Computed values

crystal; space group; functional; calculated band gap [eV]
Sn2GeSe4; C2/m; r2SCAN meta-GGA; 0.00
Co2NiAl5; I4mm; HSE06 hybrid DFT; 0.00